Computed values

Compound	Space group	Case	Theory	E_vac − E_VBM [eV]
FeAg3F8(010) surface	P1, #1	outermost layer F, subsurface F and Fe, from the bulk band edges	r2SCAN meta-GGA	7.24
Zr2Ca3O7(511) surface	Cmcm, #63	outermost layer 5 O, subsurface 2 O, from the bulk band edges	r2SCAN meta-GGA	6.10
Be3ZnSe4(310) surface	P-43m, #215	outermost layer Zn (out of ZnBeSe2), subsurface Se (out of Be2Se2), ZnBeSe (out of ZnBeSe2), BeSe2 (out of Be2Se2) and ZnBeSe2, from the bulk band edges	r2SCAN meta-GGA	5.28
Pb9O4Br10	P4/n	(110) surface, ending in half a plane of PbBr over Br, from the bulk band edges	HSE06 hybrid DFT	7.06